| Formula | Space group | Case | Theory | Remark | Result |
|---|---|---|---|---|---|
| reaction ScCp2Cl* → ScCpCl* + (Cp)* on Al/Sc-terminated Al3Sc(111) precovered with 10.3 Sc per nm² | - | A = 2.03 nm² | RPBE//rev-vdW-DF2 | the program warned about an electronic state; DFT didn't follow the whole path; it binds differently on the clean surface; the clean surface's value is doubtful | energy of the transition state less that on the clean surface, both relative to the gas -1.15 eV |
| Zr in place of one Co atom 0.9 Å below the Co/Si-terminated CoSi(100) surface | - | Zr relaxes off the site | rev-vdW-DF2 | run without spin, though it may be magnetic; a host atom moved far off its site | height of Zr above the clean surface's top atoms -0.37 Å; displacement of Zr from the lattice site 0.82 Å; distance from Zr to the nearest Si 2.63 Å; distance from Zr to the nearest Co 2.64 Å; Bader charge of Zr 1.42 e; largest displacement of a host atom 1.20 Å |
| amorphous HfO2 on amorphous InGaZn4O7 | - | O atom (bonded to 3 Hf at 2.00 to 2.77 Å and 1 Zn at 2.07 Å; 2.3 Å from the defect's centre; 3.6 Å into the amorphous HfO2 from the interface) at an O vacancy (charge 0; 3.1 Å into the amorphous HfO2 from the interface) in a stack | HSE06 ΔSCF | atoms' shifts narrowly missed their lab check; one small model of the interface; includes a wider rearrangement of the stack | core-level O 1s binding-energy shift (relative to the mean line inside the amorphous HfO2 without the defect) -0.43 eV |
| amorphous In-Ga oxide (In:Ga = 1:5) | - | O atom (bonded to 2 In and 1 Ga; to 1 In and 2 Ga without the defect; 3.45 Å from the defect) at an O vacancy (charge +2; the missing O was bonded to 3 Ga; nearest metals Ga at 1.8 Å, Ga at 1.9 Å, Ga at 3.3 Å, Ga at 3.5 Å and Ga at 3.6 Å) | r2SCAN meta-GGA | such values missed their lab check; a learned potential made the glass; includes a lasting rearrangement of the glass | quadrupole coupling C_Q of ¹⁷O -3.49 MHz; field-gradient asymmetry η 0.83 |
| planar-constrained hexagonal h-GaN with 12.5% of the cations replaced by Ca and 12.5% by Sn | - | 0 GPa, Ga₃₆Ca₆Sn₆N₄₈ quasirandom supercell, single configuration | HSE06 on r2SCAN+rVV10 geometries | this method missed its lab check | calculated band gap (counting any defect levels) 1.8 eV |
| amorphous In-Ga-Zn-O (In:Ga:Zn = 1:4:1) | - | Ga atom (bonded to 4 O at 1.84 to 1.90 Å), pristine, quenched model 3 | HSE06 on r2SCAN geometries | such values missed their lab check; a learned potential made the glass | quadrupole coupling C_Q of ⁷¹Ga 16.7 MHz |
| elementary step CH₂CHCHCH₂* → CH₂CHCHCH* + H* at the Hf/N-terminated (100) surface of HfN | - | - | rev-vdW-DF2 | this method missed its lab check | activation barrier from the adsorbed reactant 1.70 eV; energy of the transition state relative to the gas-phase reactant -0.67 eV |
| amorphous In-Ga-Zn oxide (In:Ga:Zn = 1:2:1) | - | O atom (bonded to 2 In and 2 Zn at 1.96 to 2.22 Å), defect-free, quenched sample 7 | HSE06 on r2SCAN geometries | such values missed their lab check; a learned potential made the glass | quadrupole coupling C_Q of ¹⁷O -1.98 MHz |
| the reaction Mo(PhEt)2* → Mo(PhEt)* + PhEt* on Mo(110) precovered with 4.6 H per nm² | - | 1.75 nm² cell, PhEt: ethylbenzene | harmonic transition-state theory on optB88-vdW//rev-vdW-DF2 | the same calculation in rev-vdW-DF2 missed its lab check on clean surfaces' barriers; the path may rise further; only an estimate, as no saddle converged; may be too fast, as any rise to the separated fragments isn't counted | log10 of the forward rate constant in s⁻¹ (200 °C) -0.8; log10 of the forward rate constant in s⁻¹ (300 °C) 1.5; log10 of the forward rate constant in s⁻¹ (400 °C) 3.0 |
| Ta | Im-3m | Ir on Ta's site | optB86b-vdW on r2SCAN geometries | not checked against measurements | solution energy (against bulk Ir) -1.78 eV |
| ferroelectric Pca2_1 Hf₀.₅Zr₀.₅O₂(001) film sandwiched between Mo(110) electrodes under short-circuit conditions | - | 8 cation planes thick, ordered alloy, bcc Mo strained to fit the film, abrupt single-domain model, polarization counted from cubic fluorite, with Zr in place of all the outermost cations at its top interface, polarized toward the top interface | PBEsol on r2SCAN+rVV10 geometries | not checked against measurements | shift of the top interface's electron barrier from the stoichiometric interface's 0.65 eV |
| gas-phase reaction Ru(C2H5)Cp(CO)2 + Si(O)(OSiH3)2 → Ru(OSi(OSiH3)2(CH2CH3))Cp(CO)2 | - | second reactant: a molecular model of a silanone, which is an Si=O; surface modeled: silica | PW6B95-D3(BJ)//ωB97X-D3(BJ) | not checked against measurements | transition-state enthalpy at 298 K (relative to the separated reactants, singlet path, step 1 of 2) -7.8 kJ/mol |
| amorphous In-Ga-Zn-O (In:Ga:Zn = 2:1:2) | - | 19 non-hydroxyl O atoms (those within 4 Å of the defect) at an O vacancy holding two H (charge +2; as one H on metal and a hydroxyl; the missing O was bonded to 3 In and 1 Zn; nearest metals Zn at 1.9 Å, In at 2.1 Å, In at 2.2 Å, Ga at 3.7 Å and In at 3.8 Å) | r2SCAN meta-GGA | not checked against measurements; a learned potential made the glass; without the cell's charged background, about 0.2 eV higher per unit of positive charge | mean initial-state O 1s binding-energy shift (relative to the same atoms without the defect) 0.07 eV |
| rutile-phase TiO₂ containing 2 Sc in place of Ti and 1 vacant O site per 24 formula units | - | most stable ordering identified (P1), optimized at zero stress, undistorted rutile axes labeled so that a ≤ b | DFT (PBEsol) | not checked against measurements; undoped rutile TiO2 comes out much too soft; includes local shifts around the defects | mean polar displacement of Ti along a 0.002 Å; mean polar displacement of Ti along b 0.008 Å; mean polar displacement of Ti along c 0.005 Å |
| bare (111)-oriented rhodium surface | - | surface Rh atom (bonded to 9 Rh, and to C of the adsorbate; 0.1 Å above the adsorbate-free surface's top heavy atom) beside intact adsorbed CoCp2, adsorbed at an areal density of 1.01/nm² | r2SCAN ΔSCF on r2SCAN+rVV10 geometries | its lab check passed, but had no case like this; partly dissociated, with a bond stretched by over 18%; includes a rearrangement of the slab | core-level Rh 3d5/2 binding energy (from the Fermi level, calibrated to one measured line) 307.03 eV; core-level Rh 3d5/2 binding-energy shift (relative to the substrate's own line) -0.19 eV; initial-state part of the Rh 3d5/2 shift (relative to the substrate's own line) -0.42 eV; final-state (screening) part of the Rh 3d5/2 shift (relative to the substrate's own line) 0.23 eV |
| Ga substituting for Hf near the a-HfO₂/a-InGaZnO₄ interface | - | within a-HfO₂, 5.9 Å beyond interface 2, first shell of 7 O | TASK | one site in one model; involves a charge at which the stack's own anions bond to each other; the same calculation in HSE06 missed its lab check | effective correlation energy U (charge 0) -0.72 eV |
| Si at the Σ13 (510)[001] symmetric tilt grain boundary in fcc Cu | - | 1.02 solute atoms per nm² | RPBE | the same calculation in r2SCAN missed its lab check | segregation energy from its most stable site in bulk Cu (negative if bound) (most stable site) -0.31 eV |
| cubic nickel | Fm-3m, no. 225 | vacancy-trapped bromine, ferromagnetic, equilibrium vacancy concentration, p(Br₂) = 1 bar, assuming no compound formation | PBEsol on rescaled RPBE geometries | not checked against measurements | log10 of the solubility in Br atoms per host atom (100 °C) -33.0; log10 of the solubility in Br atoms per host atom (400 °C) -19.9; log10 of the solubility in Br atoms per host atom (800 °C) -13.8 |
| adsorbed cyclic CH(SiH)CHCHCHCH on the Ti₅Si₃(0001) surface exposing both Si and Ti | - | - | rev-vdW-DF2 | the program warned about an electronic state; some starts fell apart, so it may be short-lived | shortest bond from adsorbate Si to surface Si 2.35 Å; shortest bond from adsorbate Si to surface Ti 2.53 Å; shortest bond from adsorbate H to surface Ti 1.97 Å; shortest bond from adsorbate C to surface Ti 2.13 Å; Si-H bond length within the adsorbate 1.63 Å; Si-C bond length within the adsorbate 1.98 Å |
| hydrogenated amorphous silicon (a-Si:H) containing 10% hydrogen (H₁₂Si₁₀₈ supercell) | - | reaction Si-H + HCl → Si-Cl + H2 of one molecule with one Si-H bond, one selected 1.49 Å bond with a low TS, the attacked Si bonded to H at 1.49 Å and to Si at 2.34, 2.36 and 2.37 Å, the leaving H bonded to 1 Si | r2SCAN on r2SCAN+rVV10 geometries | barely checked against measurements; a learned potential made the glass; other bonds change too; some cells of the glass have a lower form; probably about 0.2 eV too low, to judge by coupled cluster on molecules; the highest of 3 saddles; a higher saddle may lie on the way | transition-state energy (relative to the free gas and the empty glass) 1.08 eV |
| a free-standing (-111) film of 3 cation layers cut from monoclinic (P21/c) ZrO2 | - | with 4 H2O taken up on each face per 44 Å² cell | HSE06 on r2SCAN+rVV10 geometries | not checked against measurements; some molecules are loosely bound and turn easily; sensitive to the arrangement of H; the k-mesh can miss a band edge | ionisation energy (face with the higher vacuum level) 6.38 eV; electron affinity (face with the higher vacuum level) 0.92 eV |
| In dangling bond (backed by two As and two O) with added F near the interface of Al2O3 on In-terminated InAs(001) | - | distance into InAs from interface 1: 1.0 Å (upper cation-terminated (001) face of InAs, Al₂O₃ overlayer) | HSE06 hybrid DFT | one site in one model; the site was built around H, so may be tight; a lower structure may be missing; the passivant also bonds to other atoms; not checked against measurements | binding energy (positive if bound) relative to a free F atom (Fermi level at the VBM of InAs) 3.11 eV; binding energy (positive if bound) relative to a free F atom (Fermi level at mid-gap of InAs) 3.24 eV; binding energy (positive if bound) relative to a free F atom (Fermi level at the CBM of InAs) 3.36 eV |
| alpha-quartz silicon(IV) oxide | P3₂21, no. 154 | pair made of S substituting for O and H at an interstitial site, charge 0, spin 1/2, about C1 symmetry, nucleus: H with 1 S at 2.21 Å, 3 O at 2.40 to 2.48 Å and 1 Si at 2.53 Å, part of the defect and with the most spin | HSE06 hybrid DFT | this charge is never the stable one | principal ¹H hyperfine value (smallest in size) 1270 MHz; principal ¹H hyperfine value (middle in size) 1277 MHz; principal ¹H hyperfine value (largest in size) 1284 MHz |
| amorphous Sc2O3 | - | one He atom, at one cell's bottleneck, in a ring of 4 Sc and 4 O atoms, centred 1.5 Å from the nearest atom of the undisturbed glass, closest contact He to O 2.04 Å | rev-vdW-DF2 on r2SCAN+rVV10 geometries | not checked against measurements; a learned potential made the glass | barrier to permeation (highest point of the easiest path through the glass, relative to the free gas) 1.42 eV; barrier to diffusion (highest point of the easiest path through the glass, relative to the lowest site) 0.91 eV |